| Compound | Theory | Binding of CO [kJ/mol] | Binding of N2 [kJ/mol] | Binding of CO2 [kJ/mol] | Largest sphere that passes [Å] |
|---|---|---|---|---|---|
| Cu on Ga in CHA-type silica with 1 Ge | r²SCAN-D4 | 150 | 69.7 | 40.0 | 3.1 |